First-principles data

Crystal	Space group	Functional	Mean nearest-neighbour (NN) distance of lutetium for a coordination number of 6 [angstrom]	Mean nearest-neighbour (NN) distance of yttrium for a coordination number of 6 [angstrom]
Ga2LuTe6Y	Cm, No. 8	r2SCAN+D3(BJ)	3.010	3.058
K3LuTe6Y2	C2/m, No. 12	r2SCAN meta-GGA	3.060	3.105